Simulation summary

According to MS2, TaHf₃C₄ in P4̄3m (remark: doubtful: it includes the strain energy of another functional's geometry) has an excess enthalpy over a mechanical mixture of F4̄3m HfC and F4̄3m TaC of -26.44 meV per atom.